DFT results

HSE06 gives a near-interfacial O_i defect in the SiO2-on-4H-SiC(1-100) structure (0.1 Å into the amorphous SiO2 from interface 2, bonded to 3 Si at charge +2, bonded to 2 Si at charge -2) (remark: one site in one model; includes a wider rearrangement of the stack; the defect moves or rebonds away from this site; its depth differs with its charge; this method missed its lab check; includes rebonding) an E_opt(+2 → +1) above EV of 4H-SiC of 2.18 eV, a lattice relaxation energy following the vertical +2 → +1 transition of 1.36 eV, an E_opt(+1 → +2) above EV of 4H-SiC of 0.07 eV, a lattice relaxation energy following the vertical +1 → +2 transition of 0.75 eV and a ΔQ = (Σ mi ΔR_i²)^½ between charge states +2 and +1 of 12.2 amu^½ Å.